| Crystal | System | Functional | Remark | Mean absolute C_Q(¹¹⁵In) (all sites) [MHz] | Mean absolute ¹¹⁵In quadrupolar coupling constant C_Q over the 14 sites coordinated by 5 O atoms [MHz] | Mean absolute ¹¹⁵In quadrupolar coupling constant C_Q over the 9 sites coordinated by 6 O atoms [MHz] |
|---|---|---|---|---|---|---|
| a-InGaZnO4 (cooling rate 3 K/ps) | 24 In atoms, quenched sample no. 5, free of defects | LAK on r2SCAN geometries | such values missed their lab check, which had only other elements; a learned potential made the glass | 207 | 220 | 180 |